DFT results

Crystal  Symmetry  System  experiment  Functional  Remark  Formation enthalpy [eV/atom]
Mn2PAs  P-6m2  -  -  PBE  -  -0.35
MoReTe₄  P6̄m2, hexagonal  -  -  rSCAN  doubtful: it includes the strain energy of another functional's geometry  -0.09
FeCoSb₂O₈  Imm2, orthorhombic  -  -  PBE+U  -  -1.73
Ti₂SiO₂  I4̄m2, tetragonal  -  -  LDA  -  -1.72
Li₆MgI₈  Fm3̄m, cubic  -  -  MS2  -  -1.33
Ca₂ZnH₆  I4/mmm, tetragonal  -  -  PET-OMAD-S (machine-learned potential)  -  -0.40
PrFeCo3B  P6/mmm  -  -  PBE  -  -0.22
BaSrZr₂O₆  Amm2, orthorhombic  -  -  PBE  -  -3.29
Cd₅Se₄Te  I4̄m2, tetragonal  -  -  LDA  -  -0.42
InAuSb₂  P3m1, trigonal  -  -  PBEsol  -  0.11
Ge₂SbBiSe₅  P3m1, trigonal  -  -  PBE  doubtful: it includes the strain energy of another functional's geometry  -0.28
WCr₇  P2/m, monoclinic  -  -  PBEsol  -  0.07
In₂Ga₂S₂TeSe  P3, trigonal  -  -  PBEsol+D3(BJ)  doubtful: it includes the strain energy of another functional's geometry  -0.43
FeCoSn₂  P6/mmm, hexagonal  -  -  MACE-MPA-0 (machine-learned potential)  -  -0.07
CTi₂O₆  C2, monoclinic  -  -  PBEsol  -  -2.38
moissanite-6H (silicon carbide)  -  initial space group P63mc, form 1  formation enthalpy = -63.5 kJ/mol (6H)  rev-vdW-DF2  -  -0.29